Simulation summary

| formula | symmetry | system | functional | result |
|---|---|---|---|---|
| bixbyite In2O3 | Ia-3 | Ga on In's site next to a vacancy of In, charge 0, spin 1/2, on the In site with 6 O at a mean 2.19 Å and the In site with 6 O at a mean 2.19 Å, about C1 symmetry, nucleus: In with 6 O at 2.13 to 2.45 Å, 2.45 Å from the atom with the most spin | HSE | indium-115 quadrupole coupling constant eQV_zz/h 229 MHz; EFG asymmetry parameter η 0.44; local spin population from Voronoi analysis -0.001 electrons; integrated s spin density inside the atomic PAW sphere -0.001 electrons; p-orbital spin population in the atom's PAW sphere -0.001 electrons; d contribution to the site's PAW-sphere spin magnetisation 0.001 electrons |
| IGZO | P2/m, monoclinic | N–Sn defect pair (NO–SnGa), Ga and Zn ordered in rows, charge +1, spin 1/2, on the O site with 2 Ga and 2 Zn at a mean 2.03 Å, about C1 symmetry, nucleus: In with 6 O at 2.13 to 2.25 Å, 3.31 Å from the atom with the most spin | HSE | indium-115 quadrupole coupling constant eQV_zz/h 161 MHz; EFG asymmetry parameter η 0.88; local spin population from Voronoi analysis -0.002 electrons; integrated s spin density inside the atomic PAW sphere -0.001 electrons; p-orbital spin population in the atom's PAW sphere -0.001 electrons |